Computed values

Within MS2, Bi4Se4IBr3 (space group Pm) (remark: doubtful: it relaxed to a cell whose proportions differ from the given one's by over 8%) is found to have an alloy formation enthalpy from the Pnma parent compounds BiSeI and BiSeBr of 2.646 meV per atom.